According to Meep, on r²SCAN with the gap of HSE06, B3 BeSe has a WGP ER (λ = 193 nm) of 30.6 dB and a wire-grid transmission for the passed polarisation at 193 nm of 25 %.